Computed values

Nb2AlC MAX phase | WC | density of states within about 0.2 eV of the Fermi level 0.397 states/eV per atom